crystal & system & theory & remark & isotropic part of the ¹³⁹La hyperfine tensor [MHz] & ¹³⁹La dipolar hyperfine term A$_{dip}$ (A∥ = A$_{iso}$ + 2A_dip) [MHz] \\
\hline
A-type La$_2$O$_3$ & N$_{\mathrm{O}}$-Sr$_{\mathrm{La}}$, charge +3, spin 1/2, on the O site with 4 La at a mean 2.39 Å, about C1 symmetry, nucleus: La with 6 O at 2.36 to 2.60 Å and 1 N at 2.68 Å, 2.68 Å from the atom with the most spin, mean of 2 alike & DD-PBE0 on HSE06 geometries & the isotropic part lacks core polarization & -11.2 & 1.24 \\